First-principles data

Q: What does r2SCAN meta-GGA give for FeSbTe (space group No. 14)?
A: The formation energy from the elements is 0.02 eV/atom.

Task: estimate the r2SCAN+rVV10 result for Tl4InCl5 (space group No. 79).
Answer: formation energy from the elements -1.14 eV/atom

Q: What does r2SCAN meta-GGA give for Sc4HfCu5 (space group No. 123)?
A: The formation energy from the elements is -0.23 eV/atom.

Task: estimate the r2SCAN meta-GGA result for ZrTi2Ru (space group No. 123).
Answer: formation energy from the elements -0.37 eV/atom

Task: estimate the r2SCAN meta-GGA result for Ca3Pt2In3 (space group No. 189).
Answer: formation energy from the elements -0.76 eV/atom

Q: What does r2SCAN meta-GGA give for ZrTa5 (space group No. 65)?
A: The formation energy from the elements is 0.10 eV/atom.

Task: estimate the r2SCAN+rVV10 result for Rb3Pm2SmS6 (space group No. 12).
Answer: formation energy from the elements -2.15 eV/atom

Task: estimate the r2SCAN meta-GGA result for PbHoCuSe3 (space group No. 62).
Answer: formation energy from the elements -1.19 eV/atom

Task: estimate the r2SCAN meta-GGA result for Si (space group P21/m).
Answer: formation energy from the elements 0.09 eV/atom

Task: estimate the r2SCAN+rVV10 result for RaPb3Cl8 (space group No. 221).
Answer: formation energy from the elements -1.80 eV/atom

Task: estimate the r2SCAN+rVV10 result for CsCdNpS3 (space group Cmcm).
Answer: formation energy from the elements -1.54 eV/atom

Q: What does r2SCAN meta-GGA give for Nb4Mo3Ir (space group No. 47)?
A: The formation energy from the elements is -0.27 eV/atom.